Simulation summary

compound	symmetry	system	functional	remark	surface energy [J/m2]
CoPS (cobalt phosphosulfide)	Pmn2$_1$	(010)-oriented surface, 13.1 Å thick film	SCAN+rVV10	doubtful: it includes the strain energy of another functional's geometry	1.90
BiO$_8$SbY$_2$	Cmmm	(010)-oriented surface, 3.6 Å thick film	GGA-PBEsol	-	0.92
In3Al2Sb5	R3m	(11-20) surface, 4.5 Å film	HSE	-	0.39
Ag$_2$GeK$_2$Se$_4$	Fddd	(010)-oriented surface, 13.7 Å thick film	PBEsol+D3(BJ)	doubtful: it includes the strain energy of another functional's geometry	0.52
ordered GeS$_{0.4}$Se$_{0.2}$Te$_{0.4}$	Cm	(010)-oriented surface, 4.0 Å thick film	GGA-PBEsol	-	0.24
Sr2HgGe	Fm-3m	(110) surface, 8.2 Å film	PET-OMAD-S (machine-learned potential)	-	0.53
LaYBi2	R-3m	(11-20) surface, 6.8 Å film	r2SCAN+SOC	-	1.02
K2TlBr3	Immm	(010) surface, 13.1 Å film	GGA-PBEsol	-	0.11
Ba2Cu2Cd2S5	C2/m	(100) surface, 19.9 Å film	MACE-MPA-0 (machine-learned potential)	-	0.45
YBO2Se	Cmc21	(100) surface, 11.2 Å film	HSE	-	0.42
BaNi$_3$P$_2$	C2/m	(100)-oriented surface, 19.8 Å thick film	r²SCAN	-	1.19
Cl$_6$FeFr$_2$Na	Fm$\bar{3}$m	(110)-oriented surface, 11.0 Å thick film	optPBE-vdW	doubtful: it includes the strain energy of another functional's geometry	0.33